Calculated properties

Calculations on the point defect Y_Ca in orthorhombic CaGeO₃ perovskite (1 of 8 replaced) with DFT (r2SCAN) yield a lattice parameter a of 5.340 Å, a lattice parameter b of 7.495 Å, a unit cell dimension c of 5.287 Å, a doped-site bond distance d_avg, averaged over the 8 nearest neighbours of 2.415 Å and a relative change in volume per atom of 2.175 %.

With hybrid DFT (HSE06), we obtain for monoclinic Pb₃CdSeTe₃ [Cm] a lattice parameter a of 14.78 Å, a lattice parameter b of 4.431 Å, a unit cell dimension c of 7.930 Å, a density of 7.724 g cm⁻³, a ⟨dNN⟩ of 2.991 Å and a β angle of the conventional unit cell of 98.10 °.

Calculations on Pt substituting for Ag (site 2 of 8) in Ag8CuIn5 [P3m1] (4.17% Pt) with DFT (r2SCAN) (remark: doubtful: the cells may differ in a second way, such as a distortion that only some of them made, so their differences needn't come from the stated change) yield a lattice parameter a of 3.041 Å, a unit cell dimension c of 34.38 Å, a doped-site bond distance d_avg, averaged over the 12 nearest neighbours of 2.963 Å and a relative change in volume per atom of 0.197 %.

With DFT (r2SCAN), we obtain for trigonal HgBi₂ [P-3m1] a lattice parameter a of 4.509 Å, a unit cell dimension c of 5.780 Å, a density of 10.09 g cm⁻³, a ⟨dNN⟩ of 3.168 Å and a closest atom–atom distance of 3.094 Å.

Calculations on the point defect Ta_Ti in orthorhombic CaTiO₃ [Pnma] (1 of 8 replaced) with DFT (r2SCAN) yield a lattice parameter a of 5.476 Å, a lattice parameter b of 7.662 Å, a unit cell dimension c of 5.382 Å, a doped-site bond distance d_avg, averaged over the 6 nearest neighbours of 1.975 Å and a relative change in volume per atom of 1.339 %.

With DFT (r2SCAN), we obtain for the point defect P_Se (site 3 of 5) in monoclinic Cd₃Hg₂Se₅ [Cm] (1 of 15 replaced) a lattice parameter a of 14.37 Å, a lattice parameter b of 4.334 Å, a unit cell dimension c of 10.63 Å, a doped-site bond distance d_avg, averaged over the 4 nearest neighbours of 2.489 Å and a relative change in volume per atom of -1.005 %.

Calculations on orthorhombic TaWCo₃Ni₃ [Amm2] with DFT (r2SCAN) yield a lattice parameter a of 4.121 Å, a lattice parameter b of 5.110 Å, a unit cell dimension c of 8.786 Å, a density of 12.88 g cm⁻³, a ⟨dNN⟩ of 2.475 Å and an average bond length from Ta to its 12 closest atoms of 2.556 Å.

With r2SCAN+D3(BJ), we obtain for La substituting for Zr in ZrSnSe4 [Cmc21] (1 in 6) a lattice parameter a of 3.883 Å, a lattice parameter b of 15.36 Å, a unit cell dimension c of 10.90 Å, a doped-site bond distance d_avg, averaged over the 8 nearest neighbours of 3.041 Å and a relative change in volume per atom of 2.208 %.

Calculations on Hg substituting for Ga (site 1 of 4) in InGa4AlP6 [C2] (1 in 12) with DFT (r2SCAN) yield a lattice parameter a of 5.530 Å, a lattice parameter b of 16.76 Å, a unit cell dimension c of 5.537 Å, a doped-site bond distance d_avg, averaged over the 4 nearest neighbours of 2.509 Å and a relative change in volume per atom of 1.130 %.

Calculations on the point defect Al_Pt in tetragonal YPtCuGa₂ [P4/nmm] (1 of 6 replaced) with DFT (r2SCAN) yield a lattice parameter a of 4.172 Å, a unit cell dimension c of 10.22 Å, a doped-site bond distance d_avg, averaged over the 5 nearest neighbours of 2.560 Å and a relative change in volume per atom of 0.186 %.

Calculations on a vanadium atom occupying a titanium lattice site (8-fold site) in hexagonal Ti₅Ge₃O [P6₃/mcm] (1 of 20 replaced) with DFT (r2SCAN) yield a lattice parameter a of 7.486 Å, a unit cell dimension c of 5.192 Å, a doped-site bond distance d_avg, averaged over the 8 nearest neighbours of 2.583 Å and a relative change in volume per atom of -0.702 %.

Calculations on the point defect Mn_Cu in hexagonal Co₄NiCu [P-6] (1 of 6 replaced) with DFT (PBEsol) yield a lattice parameter a of 4.265 Å, a unit cell dimension c of 4.022 Å, a doped-site bond distance d_avg, averaged over the 12 nearest neighbours of 2.463 Å and a relative change in volume per atom of 0.323 %.

Calculations on the point defect Mo_Hf (14-fold site) in orthorhombic Hf₃AlN [Cmcm] (1 of 18 replaced) with DFT (r2SCAN) yield a lattice parameter a of 3.289 Å, a lattice parameter b of 11.36 Å, a unit cell dimension c of 8.780 Å, a doped-site bond distance d_avg, averaged over the 2 nearest neighbours of 2.227 Å and a relative change in volume per atom of -1.255 %.

With DFT (r2SCAN), we obtain for the point defect Ti_Mo in orthorhombic WMoRuNi [Pmm2] (1 of 8 replaced) a lattice parameter a of 2.753 Å, a lattice parameter b of 4.331 Å, a unit cell dimension c of 4.671 Å, a doped-site bond distance d_avg, averaged over the 12 nearest neighbours of 2.730 Å and a relative change in volume per atom of 0.265 %.

With DFT (r2SCAN), we obtain for MgAl11N8As4 [P3m1] (far pair) a lattice parameter a of 6.713 Å, a unit cell dimension c of 17.09 Å and a minimum Mg–Mg separation of 6.078 Å.

With DFT (r2SCAN), we obtain for a vanadium atom occupying a manganese lattice site (5-fold site) in eta-Mn₃N₂ (6.67% V-doped) (remark: not the ground state; doubtful) a lattice parameter a of 2.905 Å, a unit cell dimension c of 12.16 Å, a doped-site bond distance d_avg, averaged over the 5 nearest neighbours of 2.060 Å and a relative change in volume per atom of -0.950 %.